Simulation summary

crystal & symmetry & case & theory & result \\
\hline
Y$_{2}$CoAl$_{3}$ & #8 & - & PBEsol+DMFT & largest lasting moment of a d shell in the paramagnet 0.264 μB; largest instantaneous moment of a d shell 1.446 μB; mass enhancement of the quasiparticles 1.181 \\
TiSnPtS$_{6}$ & #146 & (0001) plane strained biaxially by +2.4% & HSE06+D3(BJ) & volume 20 Å³/atom \\